Calculated properties

compound; space group; system; functional; remark; ΔEf [eV/atom]
Ag₇Ni₂; I4/mmm, No. 139; -; PET-OMat-S (machine-learned potential); -; 0.12
TiMo₆; Fmmm, No. 69; -; PET-OMAD-S (machine-learned potential); -; -0.03
Cr₄GeC₂As; P-6m2, No. 187; -; MACE-MPA-0 (machine-learned potential); -; -0.10
C₈H₆N₂O₂Se₄; P-1, No. 2; -; optB88-vdW; -; -0.11
VNbMoRu3; P4mm; -; PBEsol; -; -0.11
Ti₃MoAl₈; Cm, No. 8; -; PBEsol; -; -0.37
2H β-CuCNS; -; -; LAK; -; -0.01
CaIrPd; Imma; -; r2SCAN+rVV10; -; -0.56
La₂GaAl₂Sn; P-6m2, No. 187; ordered, space group P-6m2, 62% unlike pairs; r²SCAN; -; -0.71
Pb₂CaB₆O₁₂; R-3, No. 148; -; PBEsol; -; -2.36
Cu₄CdHgCl₈; Amm2, No. 38; -; PBEsol; -; -0.60
IrCuAl; Imma, No. 74; -; WC; doubtful: it includes the strain energy of another functional's geometry; -0.22